Computed values

Within B3LYP-D4/C-PCM with no outer waters, the [Ga(C2H8N2)(H2O)4]³⁺ complex in water (octahedral, singlet, ligand bound by 2 amine N; ligand, in any protonation state: ethylenediamine) is found to have a distance from the Ga center to the coordinated amine nitrogen of 2.038 Å, a shortest Ga–O(water) distance of 2.030 Å and a max. gallium–water bond length r(Ga–O_w) of 2.046 Å. Within LC-ωPBE-D3(BJ)/SMD//B3LYP-D4, aqueous-phase hydrolytic cleavage of the Ge–Cl bond of Ge(OH)3-Cl with H3O⁺ as the acid (explicit solvation by 3 further H2O, 1 mol dm⁻³ etchant, by an associative mechanism) (remark: this method missed its lab check; probably too high, as the hydronium must stay beside the bond) is found to have a free energy of the pre-reaction complex with respect to the isolated reactants at 25 °C of 32.5 kJ/mol, a relative Gibbs energy of TS1 (Ge-O formation, 25 °C, separated reactants taken as zero) of 51.6 kJ/mol, a relative free energy ΔG of the adduct IM1 at 25 °C (separated reactants taken as zero) of 48.7 kJ/mol, a Gibbs energy ΔG of the 2nd intermediate (addition complex) relative to the infinitely separated reactants at 25 °C of 75.6 kJ/mol, a ΔG(separated reactants → Ge-Cl cleavage TS3) at 25 °C of 82.7 kJ/mol and a free energy of the product complex with respect to the isolated reactants at 25 °C of 57.3 kJ/mol.